Simulation summary

With HSE06, we obtain for tetragonal SrMnP [P4/nmm, #129] (at 3 GPa) (remark: doubtful: the cell isn't fully relaxed) a net spin moment of 1.23 Bohr magnetons per atom.
With PBEsol0, we obtain for monoclinic Mg$_2$MnIBr$_5$ [Cm, #8] (spins alternating (010) planes) a net spin moment of 0.00 Bohr magnetons per atom.